Calculated properties

HISS gives O vacancy with added N near the amorphous SiO₂/amorphous InGaZnO₄ interface (at a depth of 3.3 Å in amorphous InGaZnO₄ from interface 1) (remark: one site in one model; a metastable level in HSE06; the glass itself may hold the carrier; includes a wider rearrangement of the stack; an unsure charge correction; its depth differs with its charge; the same calculation in HSE06 missed its lab check) a (+3/+2) charge transition level above the a-InGaZnO₄ VBM of 3.05 eV.